Computed values

tetragonal lanthanum silver copper germanide LaAgCuGe₂ (I4̄m2), (100) surface, film 8.5 angstroms in thickness
functional: vdW-DF3-opt2
electron work function: 3.86 eV

tetragonal intermetallic Cu₂Al (I4₁/amd), (001) surface, film 16.7 angstroms in thickness
functional: HISS
electron work function: 4.54 eV

trigonal molybdenum cobalt nickel silicide Mo₂CoNi₂Si₄ (P3̄m1), (112̄0) surface, film 7.5 angstroms in thickness
functional: HSEsol
electron work function: 4.44 eV

monoclinic barium zinc germanide Ba₃Zn₄Ge₂ (C2/m), (010) surface, film 4.4 angstroms in thickness
functional: r2SCAN+SOC
electron work function: 2.62 eV